Calculated properties

Within r²SCAN-L, orthorhombic magnesium silicon nitride (space group Pna21, No. 33) (element: Si) is found to have a mean silicon-29 nuclear shielding constant of 360 ppm and an intersite ²⁹Si chemical shielding spread of 0 ppm.